First-principles data

When the intermediate in the aqueous cleavage of the In-O bond of In(OH)2(H2O)-OGa(OH)2(H2O) (a cluster model of an oxide of In, Ga, Zn or Sn, such as IGZO or ITO) by H3PO4 (3 further explicit waters, etchant at 1 mol/L, a path on which the metal first binds the new group; at this point: with the bond whole and a new group other than water on the metal) is calculated with B3LYP-D4/C-PCM, the In-O distance (bond to the leaving group) is 2.203 Å. We ran B3LYP-D4/C-PCM on the first transition state in the aqueous cleavage of the In-O bond of In(OH)F(H2O)-OIn(OH)2(H2O) (a cluster model of In2O3) by HF2⁻ (3 further explicit waters, etchant at 1 mol/L, a path on which the metal first binds the new group; at this point: In-F forms) and found that its In-O distance (bond to the leaving group) is 2.152 Å, its magnitude of the imaginary frequency is 107 cm-1, its In-F distance (forming bond) is 2.826 Å and its angle between the forming bond and the bond to the leaving group is 96 degrees. When the second transition state in the aqueous cleavage of the In-O bond of In(OH)2(H2O)-OSn(OH)3 (a cluster model of an oxide of In, Ga, Zn or Sn, such as IGZO or ITO) by HF with H3O⁺ (3 further explicit waters, etchant at 1 mol/L, its parts already together, a path on which the metal first binds the new group; at this point: In-O breaks) is calculated with B3LYP-D4/C-PCM, the In-O distance (bond to the leaving group) is 2.845 Å.